Within r2SCAN ΔSCF on r2SCAN+rVV10 geometries, a surface Hf atom (bonded to 6 O, and to Br of the adsorbate; 1.3 Å below the adsorbate-free surface's top heavy atom; one of 4 alike) beside reacted SiBr4 (split into Br3Si (on Hf and O) and Br (on Hf)) on bare monoclinic-phase HfO2 (-111) substrate (adsorbed at an areal density of 0.76/nm²) (remark: its lab check passed, but had no case like this; other products may be lower; less sure for a transition metal in a compound) is found to have a core-level Hf 4f7/2 binding-energy shift (relative to the substrate's own line) of 0.01 eV, an initial-state part of the Hf 4f7/2 shift (relative to the substrate's own line) of 0.03 eV and a final-state (screening) part of the Hf 4f7/2 shift (relative to the substrate's own line) of -0.02 eV.